Computed values

Q: What does DFT (r2SCAN) give for interstitial N at the coincidence interface of Si-terminated CoSi2(111) with N-terminated wurtzite AlN(000-1) (Γ = 1/1.10 atoms/nm², 9:13 interface supercell, twisted by 13.9°, AlN lattice strained 0.7% and 0.7%) (remark: not checked against measurements; an idealized interface, with no sites tried inside the AlN)?
A: The segregation energy from its most stable form, which pushes one Co off its site into an interstice, in bulk CoSi2 (negative if bound) (most stable site) is -2.47 eV.